Q: What does LAK on r2SCAN geometries give for an In atom (bonded to 5 O; 3.89 Å from the defect) at an O vacancy (charge 0; the missing O was bonded to 2 In, 1 Ga and 1 Zn; nearest metals Ga at 1.6 Å, In at 1.9 Å, Zn at 2.0 Å, In at 2.3 Å and In at 3.6 Å) in a-InGaZnO4 model prepared by cooling at 270 K/ps (remark: such values missed their lab check, which had only other elements; a learned potential made the glass; the sign means little, as η is near 1)?
A: The quadrupole coupling C_Q of ¹¹⁵In is -170 MHz.